Calculations on FeCoNi6 [Cmcm] (-0.5% biaxial strain parallel to (010)) with MACE-MPA-0 (machine-learned potential) yield an energy relative to the unstrained cell of 0.516 meV/atom and a mean in-plane stress, positive in tension of -1.517 GPa.

Calculations on AlN [Fm-3m] (+1.5% [001] uniaxial strain, lateral dimensions fixed) with CHGNet 0.3.0+D3(BJ) (machine-learned potential) yield an energy relative to the unstrained cell of 2.222 meV/atom and a uniaxial stress, positive in tension of 5.141 GPa.

With PBEsol, we obtain for Cs2PbTe2 [Ibam] (-2.4% biaxial strain parallel to (001)) an energy relative to the unstrained cell of 5.317 meV/atom and a mean in-plane stress, positive in tension of -0.749 GPa.

With r²SCAN, we obtain for HgZn4S2Se3 [R3m] (ε_biax = -2.4% in the (10-10) plane, all other strains zero) an energy relative to the unstrained cell of 13.72 meV/atom and a mean in-plane stress, positive in tension of -4.111 GPa.